Calculations on SrCa2Ir intermetallic (space group No. 63) with DFT (LDA) yield a DOS within ~0.4 eV of E_F of 0.506 states/eV per atom.

With MVS, we obtain for a neutral vacancy on the Ge sublattice in Y4Pd3Ge (yttrium palladium germanide) (space group No. 25) (32-atom cell) a DOS within ~0.4 eV of E_F of 0.654 states/eV per atom.